Simulation summary

Pb2Si3C2Ge3 (space group R3m, #160) by DFT-PBEsol -> E_form 0.5 eV per atom
ScNbZr2Ti4As4 (space group Amm2) by MACE-MPA-0 (machine-learned potential) -> E_form -0.9 eV per atom